| Formula | Case | Theory | Remark | Result |
|---|---|---|---|---|
| defect complex of an oxygen vacancy and an added nitrogen atom near the a-HfO2/a-InGa3Zn2O8 heterointerface | 1.0 angstroms inside the HfO2 (amorphous) from interface 1 | r²SCAN | one site in one model; includes a wider rearrangement of the stack; a lower structure may be missing; the defect moves or rebonds away from this site; not checked against measurements | Eb(N) at constant q = +2 (vs. free N atom, Eb > 0 means bound) 1.97 eV; energy required to remove the N atom to a free atom, with the Fermi level at the VBM of amorphous InGa3Zn2O8 6.80 eV; energy gain on capture of a free N atom (positive if bound), Fermi level at the centre of the a-InGa3Zn2O8 gap 4.23 eV |
| oxygen-vacancy–nitrogen complex near the amorphous HfO2/amorphous SiO2 interface (model no. 2) | 0.3 angstroms inside the HfO2 (amorphous) from interface 1 | HSE06 | one site in one model; a lower structure may be missing; the passivant doesn't stay bonded at the defect; includes a wider rearrangement of the stack; its depth differs with its charge; not checked against measurements | energy required to remove the N atom to a free atom, with the Fermi level at the VBM of amorphous HfO2 5.37 eV |